First-principles data

Task: estimate the rev-vdW-DF2 result for bond cleavage in CH3CH2OH* yielding CH3CHOH* and H* on the (111) facet of Ir after preadsorption of 1.9 C5H4Et per nm² (1.61 nm² cell) (remark: this method missed its lab check on clean surfaces' barriers; it binds differently on the clean surface; the clean surface's cell may differ in width).
Answer: coverage-induced shift of the transition-state energy from its clean-surface value, both relative to the gas phase 0.12 eV

Q: What does r2SCAN+rVV10//rev-vdW-DF2 give for C2H5 loss from Zn(C2H5)2* to give Zn(C2H5)* and C2H5* on Rh(111) with a pre-existing adlayer of 5.0 C2H5 per nm² (1.01 nm² cell) (remark: the same calculation in rev-vdW-DF2 missed its lab check on clean surfaces' barriers; the saddle has no imaginary mode on a rigid slab; getting through the layer probably has a higher barrier; the saddle is mainly another motion than the bond's breaking; the slab's lower magnetic state isn't used; the top lies below the separated reactants or products)?
A: The apparent activation barrier, referenced to the gas-phase reactant is -0.79 eV.